First-principles data

formula  case  theory  remark  result
polar orthorhombic (Pca21) ZrO2 with Mg on 6.25% of the cation sites and compensating vacancies on 3.12% of the O sites  (001) film at 0% biaxial strain, one quasi-random Zr30Mg2O62 cell, single domain, axis 1 the long one and 3 along the polarization as counted from fluorite  r²SCAN+rVV10  not checked against measurements; the polar phase is strongly distorted  elastic stiffness constant C11 276 GPa; elastic stiffness constant C22 386 GPa; elastic stiffness constant C33 384 GPa; elastic stiffness constant C23 129 GPa; elastic stiffness constant C13 88 GPa; elastic stiffness constant C12 128 GPa
wurtzite AlN with Ca on 8.33% of the cation sites and Zr on 8.33% of the cation sites  (0001) film at -1% biaxial strain, one quasi-random Al40Ca4Zr4N48 cell, single domain  DFT-PBEsol  not checked against measurements  elastic stiffness constant C11 317 GPa; elastic stiffness constant C12 144 GPa; elastic stiffness constant C13 118 GPa; elastic stiffness constant C33 287 GPa; elastic stiffness constant C44 86 GPa
wz-GaN:Be,Si with 16.7% Be and 16.7% Si as percentages of all cation sites  stress-free, one quasi-random Ga32Be8Si8N48 cell, single domain  r²SCAN+rVV10  not checked against measurements  elastic stiffness constant C11 371 GPa; elastic stiffness constant C12 124 GPa; elastic stiffness constant C13 96 GPa; elastic stiffness constant C33 415 GPa; elastic stiffness constant C44 108 GPa
Cd-substituted wurtzite ZnO (25% cation-site substitution)  (0001) film at +1% biaxial strain, one quasi-random Zn36Cd12O48 cell, single domain  DFT-PBEsol  not checked against measurements; the gap is narrow, which makes responses unsure  elastic stiffness constant C11 178 GPa; elastic stiffness constant C12 113 GPa; elastic stiffness constant C13 101 GPa; elastic stiffness constant C33 164 GPa; elastic stiffness constant C44 32 GPa
wurtzite ZnO with Al on 12.5% of the cation sites and compensating vacancies on 6.25% of the cation sites  stress-free, one quasi-random Zn39Al6O48 cell, single domain  r²SCAN+rVV10  not checked against measurements  elastic stiffness constant C11 188 GPa; elastic stiffness constant C12 111 GPa; elastic stiffness constant C13 97 GPa; elastic stiffness constant C33 187 GPa; elastic stiffness constant C44 37 GPa
Ga-substituted wurtzite AlN (83.3% cation-site substitution)  stress-free, one quasi-random Ga40Al8N48 cell, single domain  DFT-PBEsol  not checked against measurements  elastic stiffness constant C11 349 GPa; elastic stiffness constant C12 129 GPa; elastic stiffness constant C13 95 GPa; elastic stiffness constant C33 382 GPa; elastic stiffness constant C44 94 GPa
Gd-substituted wurtzite GaN (41.7% cation-site substitution)  stress-free, one quasi-random Ga28Gd20N48 cell, single domain  DFT (LDA)  not checked against measurements  elastic stiffness constant C11 207 GPa; elastic stiffness constant C12 119 GPa; elastic stiffness constant C13 120 GPa; elastic stiffness constant C33 199 GPa; elastic stiffness constant C44 50 GPa
polar orthorhombic (Pca21) ZrO2 with Al on 18.8% of the cation sites and compensating vacancies on 4.69% of the O sites  stress-free, one quasi-random Zr26Al6O61 cell, single domain, axis 1 the long one and 3 along the polarization as counted from fluorite  DFT (LDA)  not checked against measurements; the polar phase is strongly distorted  elastic stiffness constant C11 280 GPa; elastic stiffness constant C22 363 GPa; elastic stiffness constant C33 368 GPa; elastic stiffness constant C23 145 GPa; elastic stiffness constant C13 97 GPa; elastic stiffness constant C12 151 GPa
Sc-doped wurtzite GaN (33.3% of cations replaced), dopants in full columns along [0001]  stress-free, Ga32Sc16N48 cell, single domain  DFT-HSE06  not checked against measurements  elastic stiffness constant C11 294 GPa; elastic stiffness constant C12 138 GPa; elastic stiffness constant C13 120 GPa; elastic stiffness constant C33 256 GPa; elastic stiffness constant C44 81 GPa
Lu-substituted wurtzite Al0.83Sc0.17N (2.08% cation-site substitution)  stress-free, one quasi-random Al39Sc8LuN48 cell, single domain  r²SCAN+rVV10  not checked against measurements  elastic stiffness constant C11 344 GPa; elastic stiffness constant C12 145 GPa; elastic stiffness constant C13 126 GPa; elastic stiffness constant C33 280 GPa; elastic stiffness constant C44 106 GPa
Y-substituted wurtzite Al0.75Sc0.25N (8.33% cation-site substitution)  (0001) film at +3% biaxial strain, one quasi-random Al32Sc12Y4N48 cell, single domain  DFT-PBEsol  not checked against measurements  elastic stiffness constant C11 256 GPa; elastic stiffness constant C12 128 GPa; elastic stiffness constant C13 126 GPa; elastic stiffness constant C33 140 GPa; elastic stiffness constant C44 111 GPa
wurtzite AlN with 8.33% Mg on the cation sublattice and 8.33% O on the anion sublattice  stress-free, one quasi-random Al44Mg4N44O4 cell, single domain  DFT-r2SCAN  not checked against measurements  elastic stiffness constant C11 379 GPa; elastic stiffness constant C12 134 GPa; elastic stiffness constant C13 106 GPa; elastic stiffness constant C33 347 GPa; elastic stiffness constant C44 115 GPa
Pca21-phase Hf0.5Zr0.5O2 with silicon on 3.12% of its cation sites and charge-uncompensated vacancies on 3.12% of its O sites  stress-free, one quasi-random Zr16Hf15SiO62 cell, single domain, axis 1 the long one and 3 along the polarization as counted from fluorite  r²SCAN+rVV10  not checked against measurements  elastic stiffness constant C11 359 GPa; elastic stiffness constant C22 360 GPa; elastic stiffness constant C33 367 GPa; elastic stiffness constant C23 118 GPa; elastic stiffness constant C13 105 GPa; elastic stiffness constant C12 128 GPa
wz-Al0.75Sc0.25N:Zn,Si with 4.17% Zn and 4.17% Si as percentages of all cation sites  stress-free, one quasi-random Al32Sc12Si2Zn2N48 cell, single domain  DFT-r2SCAN  not checked against measurements  elastic stiffness constant C11 326 GPa; elastic stiffness constant C12 144 GPa; elastic stiffness constant C13 126 GPa; elastic stiffness constant C33 252 GPa; elastic stiffness constant C44 102 GPa
cation-deficient wurtzite Zn0.67Mg0.33O with 2.08% of cation sites vacant to compensate Sc on 4.17% of cation sites  stress-free, one quasi-random Zn29Mg16Sc2O48 cell, single domain  DFT (LDA)  not checked against measurements  elastic stiffness constant C11 203 GPa; elastic stiffness constant C12 125 GPa; elastic stiffness constant C13 107 GPa; elastic stiffness constant C33 165 GPa; elastic stiffness constant C44 43 GPa
polar orthorhombic Hf0.5Zr0.5O2 (space group 29) with cation-site Gd at 6.25% and compensating O vacancies on 1.56% of the O sublattice  (001) film at +1% biaxial strain, one quasi-random Hf15Zr15Gd2O63 cell, single domain, axis 1 the long one and 3 along the polarization as counted from fluorite  DFT-PBEsol  not checked against measurements  elastic stiffness constant C11 313 GPa; elastic stiffness constant C22 357 GPa; elastic stiffness constant C33 346 GPa; elastic stiffness constant C23 115 GPa; elastic stiffness constant C13 99 GPa; elastic stiffness constant C12 117 GPa